Q: What does r2SCAN give for cubic LaAg2In (Fm-3m) (-1.5% (110) biaxial strain)?
A: The density is 8.458 g/cm³, the mean nearest-neighbour distance is 3.057 Å, the shortest In–neighbor distance in the first coordination shell is 3.043 Å, the distance from In to its farthest first-shell neighbor is 3.168 Å and the εzz (z normal to the (110) plane) is 1.770 %.